| crystal | symmetry | case | method | remark | result |
|---|---|---|---|---|---|
| In₃AuTi₄ | P4/mmm, No. 123 | (1 1 0) surface plane, 10.4 Å film | DFT (PBEsol) | - | work function 4.16 eV |
| InHgCsCl₆ | P312, No. 149 | (112̄0) surface plane, 6.8 Å film | r2SCAN meta-GGA | - | surface formation energy 0.10 J m⁻² |
| SnFe₂F₆ | C2/m, No. 12 | - | PBEsol+DMFT | doubtful: the cells may differ in a second way, such as a distortion that only some of them made, so their differences needn't come from the stated change | calculated band gap 4.66 eV |
| Cr2AlB2 | Cmmm | (100) surface, 5.8 Å film | DFT (PBEsol) | - | work function 4.32 eV |
| PbClBr | Pnma | (110) surface, 7.8 Å film | DFT (PBEsol) | - | surface formation energy 0.18 J m⁻² |
| SrLaPt2P2 | P-3m1 | (11-20) surface, 8.3 Å film | r2SCAN meta-GGA | - | work function 3.72 eV |
| Ni₃CoYb₂Si₄ | C222, No. 21 | - | MACE-MPA-0 (machine-learned potential) | - | bulk modulus 107 GPa |
| Pd₇MgTe₂ | Fmmm, No. 69 | Br dopant on a Te site, 1 in 6 | GAM | - | density of states within about 0.4 eV of the Fermi energy 0.486 states/eV per atom |